First-principles data

formula	symmetry	method	result
intermetallic Ba2Pd2Zn	#15	r2SCAN meta-GGA	mean Bader charge on barium atoms 1.12 e; mean Bader charge on palladium atoms -1.01 e; mean Bader charge on zinc atoms -0.22 e
intermetallic La4PtGa3	#25	r2SCAN meta-GGA	modulus of elasticity in shear 18.1 GPa; elastic modulus (E) 49.0 GPa; Poisson's ratio (μ) 0.36; density ρ 7.33 g/cm3; modulus of hydrostatic compression 56.9 GPa; elastic anisotropy index Aᵁ 0.96
nickel palladium aluminum phosphide Ni4PdAlP	#123	r2SCAN meta-GGA	stiffness coefficient c11 302 GPa; stiffness coefficient c12 169 GPa; stiffness coefficient c13 136 GPa; stiffness coefficient c33 328 GPa; stiffness coefficient c44 104 GPa; stiffness coefficient c66 123 GPa
AgLaBaTe2Se	#63	HSE06 hybrid DFT	calculated direct band gap 2.09 eV; calculated band gap in the presence of spin-orbit coupling 1.44 eV; calculated minimum direct band gap with spin-orbit coupling 1.95 eV
lithium calcium iodide LiCaI3	#11	HSE06 hybrid DFT	calculated direct band gap 4.76 eV; calculated band gap in the presence of spin-orbit coupling 4.47 eV; calculated minimum direct band gap with spin-orbit coupling 4.47 eV
ordered Sr0.5Ca1.5Au	#26	r2SCAN meta-GGA	unscreened plasma energy of the conduction electrons 2.73 eV; minimum Drude plasma frequency over polarization directions 2.50 eV; lowest plasmon excitation energy 3.49 eV; transparency window width above the plasmon energy 0.00 eV; localised surface plasmon Q factor (−ε1/ε2) for 633 nm light 0.95; solar absorptance of an opaque sample 34 %
sodium cadmium technetium oxide Na3Cd2TcO6	#12	r²SCAN shifted to the HSE06 gap	refractive index for 589 nm light polarised at an angle of 31° to the b-axis 0.07; principal refractive index at 589 nm (axis nearly normal to the ab plane) 1.67; refractive index at 589 nm in a direction 32° from the a axis 2.16
intermetallic Zr4Co3Ni	#25	r2SCAN meta-GGA	saturation magnetization 0.030 T; spin polarization at EF -4 %